Computed values

Compound; Space group; Method; Result
Cs2VBr4; Imma; r2SCAN+U; ρ_calc 4.00 g/cc
Li5Sn; Immm; DFT (r2SCAN); "ρ_calc 2.40 g/cc; energy relative to competing phases 31 meV atom⁻¹; E_coh 2.17 eV/atom; N(EF) 0.17 per eV per atom"